Hf3Zr2N5 (R-3m) by DFT (PBE) → formation energy from the elements -1.76 eV/atom
CuAu-ordered GaAlN2 by DFT-LDA → theoretical band-gap energy 2.97 eV
LaFe4Sb12 (Im-3), +0.75% biaxial strain in the (111) plane by MACE-MPA-0 (machine-learned potential) → E_strain 1.327 meV atom⁻¹, half-trace of the in-plane stress tensor (compression negative) 1.242 GPa
trigonal W2SeTe3 (P3m1, No. 156), +3.6% biaxial strain in the (0001) plane by rVV10 (remark: without LO-TO splitting) → highest-frequency Γ mode without LO–TO splitting 246 1/cm
cubic perovskite PbMoO3 (Pm-3m), at 4 GPa by DFT-LDA → theoretical band-gap energy 0.00 eV
cubic hafnium zirconium carbide HfZr3C4 (Pm-3m, No. 221), +1.2% biaxial strain in the (110) plane by PET-OMat-S (machine-learned potential) → E_strain 5.526 meV atom⁻¹, half-trace of the in-plane stress tensor (compression negative) 5.604 GPa
trigonal cadmium zinc telluride CdZnTe2 (P3m1, No. 156), +3% biaxial strain in the (0001) plane, other dimensions held by DFT (PBEsol) (remark: without LO-TO splitting) → highest-frequency Γ mode without LO–TO splitting 164 1/cm
orthorhombic tungsten molybdenum silicide WMo2Si6 (C222, No. 21), +2% uniaxial strain along [100] by DFT (PBEsol) → cell parameter a 4.669 Å, unit-cell parameter b 7.909 Å, lattice parameter c 6.540 Å, ρ_calc 7.484 g/cm³, mean nearest-neighbour distance 2.543 Å, minimum first-shell coordination distance d_min of Si 2.530 Å